a-Ge20Ag11Se47S22 was studied in r2SCAN+rVV10 (remark: a learned potential made the glass; this method failed its lab check; its conductivities tend to be low), where its κ_AF at 300 K equals 0.160 W/m·K and its thermal diffusivity (300 K) equals 0.111 mm²/s.

Within r2SCAN+rVV10, amorphous 82.4HfO2–13.5Al2O3–4.1Ta2O5 (mol%) (remark: a learned potential made the glass) is found to have a harmonic specific heat at 100 K of 0.123 kJ/(kg K), a harmonic specific heat at 150 K of 0.185 kJ/(kg K), a harmonic specific heat at 200 K of 0.237 kJ/(kg K), a harmonic specific heat at 250 K of 0.276 kJ/(kg K), a harmonic specific heat at 300 K of 0.305 kJ/(kg K) and a harmonic specific heat at 400 K of 0.344 kJ/(kg K).

Within r2SCAN+rVV10, amorphous 49.3In2O3–34.3SnO2–16.4ZrO2 (mol%) (remark: a learned potential made the glass; this method failed its lab check; its conductivities tend to be low) is found to have an Allen–Feldman thermal conductivity κ_AF at T = 100 K of 0.449 W/m·K, an Allen–Feldman thermal conductivity κ_AF at T = 150 K of 0.599 W/m·K, an Allen–Feldman thermal conductivity κ_AF at T = 200 K of 0.704 W/m·K, an Allen–Feldman thermal conductivity κ_AF at T = 250 K of 0.777 W/m·K, an Allen–Feldman thermal conductivity κ_AF at T = 400 K of 0.888 W/m·K and an Allen–Feldman thermal conductivity κ_AF at T = 500 K of 0.921 W/m·K.

Within r2SCAN+rVV10, a-Si0.73Y0.27O0.782N0.722 (remark: a learned potential made the glass; this method failed its lab check; its conductivities tend to be low) is found to have an Allen–Feldman thermal conductivity κ_AF at T = 100 K of 0.393 W/m·K, an Allen–Feldman thermal conductivity κ_AF at T = 150 K of 0.579 W/m·K, an Allen–Feldman thermal conductivity κ_AF at T = 200 K of 0.718 W/m·K, an Allen–Feldman thermal conductivity κ_AF at T = 250 K of 0.821 W/m·K, an Allen–Feldman thermal conductivity κ_AF at T = 400 K of 1.00 W/m·K and an Allen–Feldman thermal conductivity κ_AF at T = 500 K of 1.07 W/m·K.

Within r2SCAN+rVV10, a-Si42C41H17 (ρ = 1.916 g/cm³) (remark: a learned potential made the glass) is found to have a glass-limit thermal conductivity at 300 K from Cahill's formula of 1.3 W/m·K, a Cahill–Pohl κ_min in the high-temperature limit of 1.7 W/m·K, a longitudinal wave velocity of 8.20 km/s and a transverse sound velocity of 5.19 km/s.

Within r2SCAN+rVV10, amorphous 48.8Al2O3–37.4SiO2–13.8Ta2O5 (mol%) (remark: a learned potential made the glass) is found to have an ε_∞ of 2.91 and a relative permittivity ε_r (static) of 8.38.

A V_Sn center in a-Sn33.33O66.67 was studied in HSE06 (remark: this method missed its lab check; a learned potential made the glass; only 2 of 6 sites gave a value), where its σ of the vertical level E − E_V over sites, q = -3 → -2 equals 0.20 eV.

Within r2SCAN, amorphous Mo77Fe23 alloy (remark: a learned potential made the glass; some cells are partly ordered; this method failed its lab check) is found to have a vibrational thermal conductivity at 300 K of 0.79 W/m·K.